Calculated properties

α-cristobalite SiO2 (101) with silanol number α_OH = 4.9 nm⁻² (single silanols), C atom (in C3H9Si; bonded to 3 H and Si; one of 3 alike) of the adsorbed product of the step O-H* + SiMe3Cl → O-SiMe3* + HCl, coverage 0.61 per nm² by r2SCAN+rVV10 (remark: the product may have lower forms) -> d(C–H) 1.09 Å, d(C–Si) 1.86 Å, z coordinate relative to the highest non-hydrogen atom of the slab without adsorbate 1.6 Å
clean (100) surface of silicon with p(2×2) ordering of buckled dimers, C atom (in CH3Al; bonded to 3 H and Al) of reacted AlHMe2 (split into CH4Al (on Si) and CH3 (on Si)), coverage 0.85 per nm² by r2SCAN+rVV10 (remark: other products may be lower) -> d(C–H) 1.09 Å, d(C–Al) 1.94 Å, z coordinate relative to the highest non-hydrogen atom of the slab without adsorbate 3.4 Å
clean Rh(111), C atom (bonded to 3 H and Al) of intact adsorbed AlMe2(OiPr), coverage 1.01 per nm² by r2SCAN+rVV10 (remark: partly dissociated, with a bond stretched by over 18%; at best metastable, as a reacted form is lower) -> d(C–H) 1.09 Å, d(C–Al) 1.95 Å, z coordinate relative to the highest non-hydrogen atom of the slab without adsorbate 3.7 Å
bare AlN(10-10) surface, C atom (in CH3Ga; bonded to 3 H and Ga) of reacted GaMe3 (split into CH3Ga (on Al and N) and 2 × CH3 (on Al)), coverage 1.08 per nm² by r2SCAN+rVV10 (remark: other products may be lower) -> d(C–H) 1.09 Å, d(C–Ga) 1.93 Å, z coordinate relative to the highest non-hydrogen atom of the slab without adsorbate 3.2 Å